First-principles data

At the HSE06 level, Fe at an interstitial site (Feᵢ) in FeSi-type RuSi (remark: this charge state isn't settled) shows a shortest Fe–Si bond length, q = +1 of 2.08 Å, a shortest Fe–Si bond length, q = 0 of 2.09 Å, a shortest Fe–Si bond length, q = -1 of 2.10 Å and a shortest Fe–Si bond length, q = -3 of 2.11 Å.